First-principles data

r2SCAN meta-GGA gives GaAlN2 (I-42d) a net moment of 0.0 μB/atom. r2SCAN meta-GGA predicts that Si19As6H6F4 (No. 143) has a net moment of 0.0 μB/atom. r2SCAN meta-GGA gives CaPd2As2 (I4/mmm) a net moment of 0.0 μB/atom. r2SCAN meta-GGA gives ZnGaAsS (No. 25) a net moment of 0.0 μB/atom. r2SCAN meta-GGA gives lithium silver antimonide (Li5Ag4Sb3) (No. 119) a net moment of 0.0 μB/atom. r2SCAN meta-GGA gives TeSe2 (R-3) a net moment of 0.0 μB/atom. r2SCAN meta-GGA predicts that barium cerium oxide (Ba6CeO8) (No. 225) has a net moment of 0.0 μB/atom. r2SCAN+rVV10 gives aluminum bismuth antimonide (Al2BiSb) (No. 160) a net moment of 0.0 μB/atom.